We ran r2SCAN+U on NiMnSc2O6 (R3, rhombohedral) and found that its bulk elastic modulus is 185 GPa.

We ran r²SCAN on Er2MoO5 (P4/m, tetragonal) and found that its bulk elastic modulus is 171 GPa.

When CuAl2PN4 (I-42m, tetragonal) is calculated with r²SCAN, the bulk elastic modulus is 219 GPa.

We ran r²SCAN on Y2ReFe3 (P63/mmc, hexagonal) and found that its bulk elastic modulus is 106 GPa.

When MnIr2 (P-3m1, trigonal) is calculated with r²SCAN, the bulk elastic modulus is 268 GPa.

We ran MS2 on HfNb3S2 (P4mm, tetragonal) and found that its bulk elastic modulus is 78 GPa.

When CoPt (P63/mmc, hexagonal) is calculated with r²SCAN, the bulk elastic modulus is 228 GPa.

When MgTi2CN2 (P-3m1, trigonal) is calculated with r²SCAN, the bulk elastic modulus is 231 GPa.

We ran r2SCAN+rVV10 on Ca8As5S (I-4, tetragonal) and found that its bulk elastic modulus is 50 GPa.

We ran r²SCAN on GeS (P213) and found that its bulk elastic modulus is 29 GPa. As measured, GeS (alpha-SnS type, Pnma) has a bulk modulus of 40.7 GPa.

When TiWO4 (P2/m, monoclinic) is calculated with r2SCAN+U, the bulk elastic modulus is 242 GPa.

We ran r²SCAN on Ti3B2C2 (R-3m) and found that its bulk elastic modulus is 256 GPa.